DFT results

According to PBEsol, B1 BaO (under biaxial strain of +2.4% in the (001) plane) has a lowest Γ-point phonon frequency excluding acoustic modes (imaginary reported as negative) of -71.14 cm-1, a mean high-frequency relative permittivity of 4.252, a directionally averaged long-wavelength refractive index of 2.062 and an optical birefringence (extraordinary minus ordinary) of 0.027. Measurements on unstrained BaO (Fm-3m) find a refractive index of 1.98 (at 589.3 nm, 293 K). Measurements on unstrained BaO (rocksalt, Fm-3m) find an electronic permittivity of 3.83.

According to PBEsol, BaCdBiF (barium cadmium bismuth fluoride) (space group P4/nmm, tetragonal) has a lowest Γ-point phonon frequency excluding acoustic modes (imaginary reported as negative) of 16.14 cm-1.